ordered Cd₀.₅Hg₀.₅S₀.₅Se₀.₅ [No. 8], neutral cadmium on the mercury site (next to 3 S and 1 Se), supercell size: 32 atoms, reference: pure elements / r2SCAN / ΔE_f: -1.15 eV
Ni₆InSn [No. 123], neutral nickel vacancy (next to 4 In and 8 Ni), supercell size: 32 atoms, reference: pure elements / PET-OMat-S (machine-learned potential) / ΔE_f: 0.98 eV
GeSi13 [P1], neutral Ge-on-Si antisite (site 4 of 7), 42-atom cell, Ge-rich / r2SCAN / ΔE_f: 0.04 eV
ZrNi₁₂ [No. 139], neutral zirconium on the nickel site (10-fold site), Zr-rich case, periodic cell with 26 atoms / HSE06 (remark: doubtful: it includes the strain energy of another functional's geometry) / ΔE_f: 0.82 eV
Mg₂FeGa₃ [No. 194], neutral magnesium on the iron site, supercell size: 36 atoms, reference: pure elements / PET-OMat-S (machine-learned potential) / ΔE_f: 0.51 eV
NbW₂S₃Te₃ [No. 8], neutral tungsten vacancy (10-fold site), supercell size: 27 atoms, reference: pure elements / r2SCAN+rVV10 / ΔE_f: 3.41 eV
Ba₂Ag₃InAl₄ [No. 115], neutral barium vacancy, supercell size: 30 atoms, reference: pure elements / PBEsol / ΔE_f: 3.29 eV
CaCu₂Zn₂ [No. 139], neutral calcium vacancy, supercell size: 25 atoms, reference: pure elements / r2SCAN / ΔE_f: 3.23 eV